DFT results

ZrCl₄ over fluorinated rutile SnO₂(110) bearing F at 4.7 nm⁻² in terminal and 4.7 nm⁻² in bridging sites, undissociated, 0.78 molecules/nm²; r2SCAN+rVV10 (remark: partly dissociated, with a bond stretched by over 18%; a bond of the surface opens); shortest Cl_ads–Sn_surf bond distance: 2.38 Å; shortest Zr_ads–F_surf bond distance: 2.10 Å; largest Δr(Zr–Cl) upon adsorption: 0.539 Å